Calculated properties

We ran HISS on C_i near the SiO2/4H-SiC(0001) and (000-1) interfaces (structure model 3) (interface 2 of SiO2 on C-face 4H-SiC (000-1), 5.4 Å into the 4H-SiC, coordinated by 1 C and 2 Si in charge state +2 and by 4 Si in charge state -2) (remark: one site in one model; shallow levels aren't counted; the defect moves or rebonds away from this site; its depth differs with its charge) and found that its stable charge state at the VBM of 4H-SiC is 2 e and its lowest-formation-energy charge state at the 4H-SiC conduction band minimum is -2 e.